| Crystal | Space group | System | Theory | Result | expt. |
|---|---|---|---|---|---|
| InAlP<sub>2</sub>(11-20) | R3m | 6.0 Å thin film | DFT (PBE) | calculated electronic band gap 0.7 eV | Al0.5In0.5P (alloy, F-43m): smallest direct gap = 2.61 eV (film, 6e+17 carriers per cm³, p-type cladding layer in laser structure, photoreflectance) |
| CdAsSe<sub>3</sub> | R-3 | - | PET-OMAD-S+D3(BJ) (machine-learned potential) | C<sub>44</sub> 13.91 GPa; largest normal-mode wavenumber at the simulation cell's Brillouin-zone center 288.2 cm⁻¹; Poisson's ratio ν<sub>H</sub> in the Hill approximation -0.184 | - |